DFT results

Rh5Sc2LiB2 (P4/mmm) / DFT (r2SCAN) / density: 7.75 g/cm³ / cohesive energy: 5.63 eV/atom / states at Fermi level: 0.148 per eV per atom
FeGd6Sb2 (P-62m) / DFT-PBE / net moment: 4.9 μB/atom
FeMnRe6 (Cmcm) / DFT-PBEsol / net moment: 0.0 μB/atom
Hf3Lu4N4S6 (Pm) / DFT-PBEsol / energy of formation: -1.9 eV/atom
VGaCl3 (Cmcm) / r2SCAN+U+rVV10 / net moment: 0.0 μB/atom
GdTh2OsSb2 (P63/mmc) / r2SCAN+rVV10 / density: 10.11 g/cm³ / energy above competing phases: 201 meV/atom / cohesive energy: 5.92 eV/atom / states at Fermi level: 0.48 per eV per atom
AuNi4Lu (F-43m) / DFT (r2SCAN) / density: 12.51 g/cm³ / energy above competing phases: 4 meV/atom / cohesive energy: 4.77 eV/atom / states at Fermi level: 0.86 per eV per atom
BaSn2O4H2 (P21/m) / r2SCAN+rVV10 / net moment: 0.0 μB/atom
Eu3PI3 (P21/m) / r2SCAN+rVV10 / density: 5.77 g/cm³ / energy above competing phases: 11 meV/atom / cohesive energy: 3.92 eV/atom / states at Fermi level: 0.26 per eV per atom
ZnFe (P4/mmm) / DFT (r2SCAN) / density: 8.04 g/cm³ / cohesive energy: 3.08 eV/atom / states at Fermi level: 0.396 per eV per atom
FeAgCl5 (P-1) / r2SCAN+rVV10 / volume: 25 Å³/atom
NaBPO4F (Cc) / DFT (r2SCAN) / energy of formation: -2.6 eV/atom
Lu3O4F (C2/c) / hybrid DFT (HSE06) / calculated band gap: 3.8 eV
LuMoO4(OH) (P21/c) / DFT (r2SCAN) / calculated band gap: 3.7 eV
AlYF6 (P4122) / PBE0 / volume: 19 Å³/atom
ClF2 (P-1) / r2SCAN+rVV10 / density: 2.52 g/cm³ / energy above competing phases: 11 meV/atom / cohesive energy: 1.69 eV/atom
ordered Mg0.5Zn0.5MnIr2 (P4/mmm) / DFT (r2SCAN) / volume: 14 Å³/atom
KPdRhF6 (Pmmm) / DFT (r2SCAN) / energy of formation: -1.9 eV/atom
Fe5Sn3 (Cmcm) / DFT (r2SCAN) / energy of formation: 0.1 eV/atom
CuCs4O3 (C2/m) / DFT (r2SCAN) / density: 4.80 g/cm³ / energy above competing phases: 93 meV/atom / cohesive energy: 2.95 eV/atom / states at Fermi level: 0.09 per eV per atom
Th2N2Te (I4/mmm) / hybrid DFT (HSE06) / calculated band gap: 2.4 eV
WNbTlO6 (Ima2), temperature: 1200 / PET-MAD / mean linear thermal expansion from 300 K to 1200 K in dynamics under a universal potential: 3.5 10⁻⁶/K
Ba2(NH2)2S (C2/m) / DFT (r2SCAN) / volume: 18 Å³/atom
Rh2Mg2LiSb (Amm2) / DFT (r2SCAN) / largest atomic moment: 0.30 μB / magnetisation: 0.07 T / size of the spin polarisation at Fermi level: 15 % / lead of parallel spins over the best other order: 7 meV per magnetic atom
Ca2MnO3 (Immm) / r2SCAN+U / net moment: 0.0 μB/atom
LiCuAl2 (Fm-3m) / DFT-PBE / volume: 14 Å³/atom
Al4InAgSe8 (C2) / HSEsol / net moment: 0.0 μB/atom
VCoO3 (Cmcm) / DFT (r2SCAN) / net moment: 0.8 μB/atom
ordered Cs0.5Rb0.5PaSe3 (Amm2) / hybrid DFT (HSE06) / calculated band gap: 2.0 eV
AuPdNa4H4 (P4/mmm) / DFT (r2SCAN) / calculated band gap: 0.0 eV
SnS (Cmc21) / r2SCAN+rVV10 / share of Sn s in the valence edge: 32 %
orthorhombic BeSiN2 (Pna21) / evGW0 from r2SCAN / least direct gap by evGW0: 7.77 eV